{"compound": "Al1 Y1", "space_group": "Pm-3m", "system": "neutral Al vacancy, supercell of 32 atoms", "method": "r2SCAN", "average outward displacement of the defect's nearest neighbors [Å]": -0.082, "maximum atomic displacement in the host lattice [Å]": 0.082}
{"compound": "(110)-oriented Sb2 Ti8 Zn1 surface", "space_group": "C2/m", "system": "7.8-Å-thick slab", "method": "r2SCAN", "mean nearest-neighbour distance [Å]": 2.684, "film thickness t from the outermost nuclear positions [Å]": 6.699, "closest atom–atom distance [Å]": 2.551}